calcium yttrium zirconium nitride (CaY3Zr2N6) (C2/m, #12), (100) surface, 7.1 Å thick film
functional: HSE12s
work function: 2.00 eV